| Formula | Symmetry | Theory | Result | measured |
|---|---|---|---|---|
| Ag2ZnIn2S5 | Cm | Boltzmann equation in r2SCAN | relative coherence contribution to the lattice thermal conductivity at room temperature (r2SCAN) 8.40 %; highest-to-lowest directional ratio of lattice thermal conductivity κl at room temperature obtained by solving the BTE with r2SCAN force constants 1.90; minimum over directions of the lattice thermal conductivity κl at room temperature from r2SCAN Boltzmann transport 0.99 W/m-K; mode-averaged phonon linewidth normalized by frequency at room temperature with the r2SCAN meta-GGA 2.9 %; r2SCAN BTE lattice thermal conductivity at room temperature, averaged over x, y and z 1.38 W/m-K | - |
| Sc3InS6 | R3 | Boltzmann equation in r2SCAN | relative coherence contribution to the lattice thermal conductivity at room temperature (r2SCAN) 10.04 %; highest-to-lowest directional ratio of lattice thermal conductivity κl at room temperature obtained by solving the BTE with r2SCAN force constants 1.14; minimum over directions of the lattice thermal conductivity κl at room temperature from r2SCAN Boltzmann transport 2.75 W/m-K; mode-averaged phonon linewidth normalized by frequency at room temperature with the r2SCAN meta-GGA 2.3 %; r2SCAN BTE lattice thermal conductivity at room temperature, averaged over x, y and z 2.88 W/m-K | - |
| Ti₃MnSe₆ | R-3 | Boltzmann equation in r2SCAN | relative coherence contribution to the lattice thermal conductivity at room temperature (r2SCAN) 10.05 %; mode-averaged phonon linewidth normalized by frequency at room temperature with the r2SCAN meta-GGA 3.3 % | - |
| MgSiO₃ post-perovskite | Cmcm | Boltzmann equation in r2SCAN | relative coherence contribution to the lattice thermal conductivity at room temperature (r2SCAN) 4.05 %; highest-to-lowest directional ratio of lattice thermal conductivity κl at room temperature obtained by solving the BTE with r2SCAN force constants 2.56; minimum over directions of the lattice thermal conductivity κl at room temperature from r2SCAN Boltzmann transport 9.96 W/m-K; mode-averaged phonon linewidth normalized by frequency at room temperature with the r2SCAN meta-GGA 1.7 %; r2SCAN BTE lattice thermal conductivity at room temperature, averaged over x, y and z 17.10 W/m-K | MgSiO3 (enstatite, Pbca): thermal conductivity = 4.47 W/(m K) (293 K) |
| TiLi₈S₆ | P6₃cm | Boltzmann equation in r2SCAN | relative coherence contribution to the lattice thermal conductivity at room temperature (r2SCAN) 9.90 %; highest-to-lowest directional ratio of lattice thermal conductivity κl at room temperature obtained by solving the BTE with r2SCAN force constants 1.17; minimum over directions of the lattice thermal conductivity κl at room temperature from r2SCAN Boltzmann transport 3.33 W/m-K; mode-averaged phonon linewidth normalized by frequency at room temperature with the r2SCAN meta-GGA 2.6 %; r2SCAN BTE lattice thermal conductivity at room temperature, averaged over x, y and z 3.71 W/m-K | - |
| BaCu2GeS4 | P3121 | Boltzmann equation in r2SCAN | relative coherence contribution to the lattice thermal conductivity at room temperature (r2SCAN) 10.71 %; highest-to-lowest directional ratio of lattice thermal conductivity κl at room temperature obtained by solving the BTE with r2SCAN force constants 1.08; minimum over directions of the lattice thermal conductivity κl at room temperature from r2SCAN Boltzmann transport 1.71 W/m-K; mode-averaged phonon linewidth normalized by frequency at room temperature with the r2SCAN meta-GGA 4.6 %; r2SCAN BTE lattice thermal conductivity at room temperature, averaged over x, y and z 1.80 W/m-K | - |
| NaBaBi | P-62m | Boltzmann equation in r2SCAN | relative coherence contribution to the lattice thermal conductivity at room temperature (r2SCAN) 3.84 %; highest-to-lowest directional ratio of lattice thermal conductivity κl at room temperature obtained by solving the BTE with r2SCAN force constants 1.39; minimum over directions of the lattice thermal conductivity κl at room temperature from r2SCAN Boltzmann transport 1.56 W/m-K; mode-averaged phonon linewidth normalized by frequency at room temperature with the r2SCAN meta-GGA 1.6 %; r2SCAN BTE lattice thermal conductivity at room temperature, averaged over x, y and z 1.76 W/m-K | - |
| ordered In₁.₅Al₀.₅O₃ | R-3 | Boltzmann equation in r2SCAN | relative coherence contribution to the lattice thermal conductivity at room temperature (r2SCAN) 4.11 %; highest-to-lowest directional ratio of lattice thermal conductivity κl at room temperature obtained by solving the BTE with r2SCAN force constants 1.21; minimum over directions of the lattice thermal conductivity κl at room temperature from r2SCAN Boltzmann transport 11.21 W/m-K; mode-averaged phonon linewidth normalized by frequency at room temperature with the r2SCAN meta-GGA 1.7 %; r2SCAN BTE lattice thermal conductivity at room temperature, averaged over x, y and z 12.80 W/m-K | - |
| ScBiO₄ | P2/c | Boltzmann equation in r2SCAN | relative coherence contribution to the lattice thermal conductivity at room temperature (r2SCAN) 2.51 %; highest-to-lowest directional ratio of lattice thermal conductivity κl at room temperature obtained by solving the BTE with r2SCAN force constants 1.23; minimum over directions of the lattice thermal conductivity κl at room temperature from r2SCAN Boltzmann transport 10.10 W/m-K; mode-averaged phonon linewidth normalized by frequency at room temperature with the r2SCAN meta-GGA 1.3 %; r2SCAN BTE lattice thermal conductivity at room temperature, averaged over x, y and z 11.35 W/m-K | - |
| GePN₃ | P2₁ | Boltzmann equation in r2SCAN | relative coherence contribution to the lattice thermal conductivity at room temperature (r2SCAN) 0.12 %; highest-to-lowest directional ratio of lattice thermal conductivity κl at room temperature obtained by solving the BTE with r2SCAN force constants 1.29; minimum over directions of the lattice thermal conductivity κl at room temperature from r2SCAN Boltzmann transport 49.87 W/m-K; mode-averaged phonon linewidth normalized by frequency at room temperature with the r2SCAN meta-GGA 0.5 %; r2SCAN BTE lattice thermal conductivity at room temperature, averaged over x, y and z 56.39 W/m-K | - |
| Al₂Zn₂S₅ | P2₁ | Boltzmann equation in r2SCAN | relative coherence contribution to the lattice thermal conductivity at room temperature (r2SCAN) 1.46 %; highest-to-lowest directional ratio of lattice thermal conductivity κl at room temperature obtained by solving the BTE with r2SCAN force constants 1.38; minimum over directions of the lattice thermal conductivity κl at room temperature from r2SCAN Boltzmann transport 7.60 W/m-K; mode-averaged phonon linewidth normalized by frequency at room temperature with the r2SCAN meta-GGA 1.1 %; r2SCAN BTE lattice thermal conductivity at room temperature, averaged over x, y and z 8.85 W/m-K | - |
| MgCu₂SiTe₄ | I-42m | Boltzmann equation in r2SCAN | relative coherence contribution to the lattice thermal conductivity at room temperature (r2SCAN) 1.11 %; highest-to-lowest directional ratio of lattice thermal conductivity κl at room temperature obtained by solving the BTE with r2SCAN force constants 1.27; minimum over directions of the lattice thermal conductivity κl at room temperature from r2SCAN Boltzmann transport 5.23 W/m-K; mode-averaged phonon linewidth normalized by frequency at room temperature with the r2SCAN meta-GGA 1.2 %; r2SCAN BTE lattice thermal conductivity at room temperature, averaged over x, y and z 6.15 W/m-K | - |
| Al₄SiC₄ | P6₃mc | Boltzmann equation in r2SCAN | relative coherence contribution to the lattice thermal conductivity at room temperature (r2SCAN) 1.18 %; highest-to-lowest directional ratio of lattice thermal conductivity κl at room temperature obtained by solving the BTE with r2SCAN force constants 1.60; minimum over directions of the lattice thermal conductivity κl at room temperature from r2SCAN Boltzmann transport 20.25 W/m-K; mode-averaged phonon linewidth normalized by frequency at room temperature with the r2SCAN meta-GGA 0.9 %; r2SCAN BTE lattice thermal conductivity at room temperature, averaged over x, y and z 28.31 W/m-K | - |